First-principles data

When Au<sub>3</sub>ZnAl<sub>2</sub> in P4/mmm, no. 123 (using the Ni<sub>3</sub>ZnAl<sub>2</sub> cell parameters) is calculated with DFT-r2SCAN, the DOS within ~0.2 eV of E<sub>F</sub> is 0.176 states/eV per atom, the orientationally averaged unscreened plasma frequency is 8.340 eV, the ω<sub>p</sub> (basal plane) is 8.419 eV, the ħω_p,c is 8.181 eV, the direction-averaged resistivity scaling figure of merit (ρ<sub>0λ</sub>) is 9.588 10⁻¹⁶ Ω m² and the (ρλ)_ab is 9.493 10⁻¹⁶ Ω m².
When NiPd3In2 in P-3m1 (on the lattice of NiCu3In2) is calculated with DFT-PBEsol, the DOS within ~0.2 eV of E<sub>F</sub> is 0.368 states/eV per atom.
We ran DFT-r2SCAN on Mg<sub>2</sub>Pd<sub>2</sub>Al in Immm, no. 71 (under uniaxial strain of +0.5% in the [001] direction) and found that its DOS within ~0.2 eV of E<sub>F</sub> is 0.361 states/eV per atom, its strain energy E<sub>s</sub> is 0.081 meV atom⁻¹ and its uniaxial stress σ (positive in tension) is 0.388 GPa.
When Nb<sub>5</sub>Zn in Cmmm, no. 65 is calculated with DFT-r2SCAN, the DOS within ~0.2 eV of E<sub>F</sub> is 0.990 states/eV per atom.
When RuW<sub>3</sub>CN<sub>3</sub> in P-6m2, no. 187 (using the NbW<sub>3</sub>CN<sub>3</sub> cell parameters) is calculated with DFT-r2SCAN, the DOS within ~0.2 eV of E<sub>F</sub> is 0.587 states/eV per atom.
We ran MGGAC on YCu<sub>2</sub>Al<sub>3</sub> in P6/mmm, no. 191 and found that its DOS within ~0.2 eV of E<sub>F</sub> is 0.220 states/eV per atom.
We ran DFT-PBEsol on In<sub>2</sub>GaAs<sub>2</sub>Sb in P3m1, no. 156 (under uniaxial strain of +1.6% in the [0001] direction) and found that its DOS within ~0.2 eV of E<sub>F</sub> is 0.077 states/eV per atom, its strain energy E<sub>s</sub> is 2.033 meV atom⁻¹ and its uniaxial stress σ (positive in tension) is 1.415 GPa.
When WTa<sub>3</sub>C<sub>4</sub> in Amm2, no. 38 is calculated with DFT (LDA), the DOS within ~0.2 eV of E<sub>F</sub> is 0.494 states/eV per atom.
When TiTaPd<sub>2</sub>Si<sub>2</sub> in Amm2, no. 38 (using the TiTaNi<sub>2</sub>Si<sub>2</sub> cell parameters) is calculated with rVV10, the DOS within ~0.2 eV of E<sub>F</sub> is 0.610 states/eV per atom.
When AgSb2Sn in P4mm is calculated with DFT (LDA), the DOS within ~0.2 eV of E<sub>F</sub> is 0.556 states/eV per atom and the Fermi velocity averaged over the Fermi surface is 8.402 10⁵ m/s.
We ran vdW-DF-cx+SOC on TaFeIr2 in I-4m2 (remark: not the ground state) and found that its DOS within ~0.2 eV of E<sub>F</sub> is 1.134 states/eV per atom, its largest local magnetic moment (spin contribution) is 2.015 μB and its largest orbital moment magnitude on any atom is 0.128 μB.
We ran DFT-HSE06 on NbSi2 in Cmcm (-1.2% biaxial strain in the (001) plane) and found that its DOS within ~0.2 eV of E<sub>F</sub> is 0.311 states/eV per atom, its strain energy E<sub>s</sub> is 4.005 meV atom⁻¹ and its average in-plane stress (tensile positive) is -3.851 GPa.